Calculated properties

Formula; Symmetry; Case; Method; Remark; Result
HfTi2Fe3Ir3Ga3; Imm2; -; HISS; -; computed minimum vertical band gap 1.838 eV
ScIn₂Al₂N₅; R3m, No. 160; -; PET-OMat-S (machine-learned potential); -; incompressibility 144 GPa
Sr₃Zn; P4/mmm, No. 123; ε_biax = +2% in the (001) plane; DFT-PBEsol; -; "average DOS within approximately ±0.2 eV of the Fermi level 0.937 states/eV per atom; average Fermi velocity 3.349 10⁵ m/s; E_strain 2.122 meV atom⁻¹; mean in-plane stress σ∥ (positive = tensile) 0.570 GPa"
orthorhombic Mo₂C; -; ε_biax = +1.5% in the (100) plane; DFT-HSE06; -; volume per atom 12 Å3/atom
TaFeNi₂; I4/mmm, No. 139; -; DFT-PBEsol; -; total magnetic moment per atom 0.4 μB/atom
TiNb2WCo2; I4mm; -; HISS; -; volume per atom 15 Å3/atom
Ba₂Au₃Al₄As; P4̄m2, No. 115; -; DFT-r2SCAN; -; volume per atom 23 Å3/atom
MnSn2; P4/mmm; -; TM; not the ground state; total magnetic moment per atom 1.0 μB/atom